DFT results

According to HISS, Ga5P3Sb2 [Imm2, orthorhombic] (at the lattice parameters of In5P3Sb2) has a calculated band gap E_g of 0.0 eV. According to HSE06, SrMgZn2 [Amm2] has a calculated band gap E_g of 0.0 eV. According to vdW-DF, Mg3Zn2HgS6 [P3m1] has a calculated band gap E_g of 1.5 eV. According to r²SCAN, Ba2SSe [R-3m, rhombohedral] has a calculated band gap E_g of 2.4 eV.